[PBE] TlGaBi2 in P3m1: ΔHf = 0.15 eV/atom
[revPBE] Hf2Zr3N5 in No. 166 (remark: doubtful: it includes the strain energy of another functional's geometry): ΔHf = -1.58 eV/atom
[PBE] Zn3SSeTe in P3m1: ΔHf = -0.61 eV/atom
[SevenNet-l3i5 (machine-learned potential)] TaMoS2Se2 in P3m1 (remark: doubtful: it includes the strain energy of another functional's geometry): ΔHf = -0.81 eV/atom
[PBEsol] Sc2Ga2SiO8 in No. 12: ΔHf = -2.76 eV/atom
[PET-OMat-S (machine-learned potential)] Ca3Ag3AsP2 in No. 189, P-62m site ordering, fraction of unlike pairs = 44%: ΔHf = -0.77 eV/atom
[PET-OMat-S (machine-learned potential)] HfSi3C2Ge2 in No. 156 (remark: doubtful: it includes the strain energy of another functional's geometry): ΔHf = 0.12 eV/atom
[LDA] Co6GeSi in No. 123 (remark: doubtful: it includes the strain energy of another functional's geometry): ΔHf = -0.21 eV/atom